compound	case	method	remark	equilibrium charge state (E_F at the VBM of bixbyite-phase In2O3) [e]	q_stable (E_F = E_CBM of bixbyite In2O3) [e]
O interstitial near the amorphous Al2O3/bixbyite In2O3(001) interface	0.0 Å into the amorphous Al2O3 from interface 2, bonded to 2 Al + 1 O at charge +2, bonded to 4 In at charge -2	TASK	one site in one model; shallow levels aren't counted; the defect moves or rebonds away from this site	2	-2